r2SCAN meta-GGA predicts that orthorhombic SrLaCuS3 (Pnma) has a shear modulus of 38 GPa and a Young's modulus of 95 GPa.

r2SCAN meta-GGA predicts that orthorhombic TaPdPt2 (Pmmn) has a shear modulus of 97 GPa and a Young's modulus of 259 GPa.

r2SCAN meta-GGA gives NiAs-type CuSn a shear modulus of 42 GPa and a Young's modulus of 108 GPa.

r2SCAN+U gives orthorhombic Sr8Cu7HgF32 (Immm) a shear modulus of 25 GPa and a Young's modulus of 67 GPa.

r2SCAN meta-GGA gives rhombohedral Pt3Ag2 (R-3m) a shear modulus of 59 GPa and a Young's modulus of 161 GPa.

r2SCAN+rVV10 gives monoclinic La2Ti3O9 (C2/m) a shear modulus of 99 GPa and a Young's modulus of 255 GPa.

r2SCAN+rVV10 gives monoclinic Ag2ZrF7 (C2/c) a shear modulus of 21 GPa and a Young's modulus of 58 GPa.

r2SCAN meta-GGA gives cubic Y15Au16Sb (Fm-3m) a shear modulus of 27 GPa and a Young's modulus of 73 GPa.

r2SCAN meta-GGA gives rhombohedral AgZn2Al2 (R-3m) a shear modulus of 39 GPa and a Young's modulus of 104 GPa.

r2SCAN+rVV10 gives Ca2ZrN2 (P-3m1) a shear modulus of 36 GPa and a Young's modulus of 95 GPa.

r2SCAN meta-GGA gives trigonal Al35NbN36 (P3m1) a shear modulus of 126 GPa and a Young's modulus of 314 GPa.

r2SCAN meta-GGA predicts that Ge15TaTe8Se8 (P1) has a shear modulus of 21 GPa and a Young's modulus of 52 GPa.

r2SCAN meta-GGA gives hexagonal Ti2Ge (P-62m) a shear modulus of 81 GPa and a Young's modulus of 204 GPa.

r2SCAN meta-GGA predicts that orthorhombic Y2Ag5 (Ibam) has a shear modulus of 21 GPa and a Young's modulus of 57 GPa.

r2SCAN meta-GGA predicts that Pb2Y2O7 (Fd-3m) has a shear modulus of 79 GPa and a Young's modulus of 202 GPa.

r2SCAN meta-GGA gives monoclinic NaSn3Se6 (P21/m) a shear modulus of 13 GPa and a Young's modulus of 32 GPa.

r2SCAN meta-GGA predicts that tetragonal BaPdF4 (I4/mcm) has a shear modulus of 14 GPa and a Young's modulus of 39 GPa.

r2SCAN meta-GGA gives orthorhombic Y3AgN (Imma) a shear modulus of 46 GPa and a Young's modulus of 118 GPa.

r2SCAN+rVV10 predicts that K4ZnAs2 (R-3m) has a shear modulus of 8 GPa and a Young's modulus of 21 GPa.

r2SCAN meta-GGA gives tetragonal LiAu6Zn2 (P42/mnm) a shear modulus of 22 GPa and a Young's modulus of 64 GPa.

r2SCAN+rVV10 predicts that tetragonal ZrTi4Be5 (P4/mmm) has a shear modulus of 80 GPa and a Young's modulus of 199 GPa.

r2SCAN meta-GGA gives tetragonal HfTa4As4 (I4/m) a shear modulus of 70 GPa and a Young's modulus of 177 GPa.

r2SCAN meta-GGA predicts that trigonal Na2W3O9 (P-3m1) has a shear modulus of 125 GPa and a Young's modulus of 319 GPa.

r2SCAN meta-GGA gives orthorhombic Y3GaO (Pnma) a shear modulus of 34 GPa and a Young's modulus of 90 GPa.

r2SCAN meta-GGA predicts that tetragonal Mg3MnTe4 (P-4m2) has a shear modulus of 13 GPa and a Young's modulus of 36 GPa.

r2SCAN+rVV10 gives monoclinic CaBiScSe4 (P2/m) a shear modulus of 31 GPa and a Young's modulus of 77 GPa.

r2SCAN meta-GGA gives hexagonal ZrRhGa (P-62m) a shear modulus of 55 GPa and a Young's modulus of 149 GPa.

DFT (PBEsol) gives orthorhombic YTa2N4 (Cmcm) a shear modulus of 162 GPa and a Young's modulus of 405 GPa.

r2SCAN meta-GGA predicts that orthorhombic V20PtSi4C7 (Cmm2) has a shear modulus of 145 GPa and a Young's modulus of 362 GPa.

r2SCAN meta-GGA gives rhombohedral MgTiN2 (R32) a shear modulus of 154 GPa and a Young's modulus of 368 GPa.

DFT (PBEsol) gives Ti7MoN8 (Fm-3m) a shear modulus of 194 GPa and a Young's modulus of 482 GPa.

r2SCAN meta-GGA predicts that KGdW2O8 (C2/c) has a shear modulus of 45 GPa and a Young's modulus of 116 GPa.